crystal, space group, functional, "minimum vertical gap Eg,dir in qsGW [eV]"
YAgS2, P-3m1, QSGW, 3.25
AuAlSe2, R-3m, QSGW, 3.32
triclinic ZnMoO4·H2O, "P-1, triclinic", QSGW, 7.53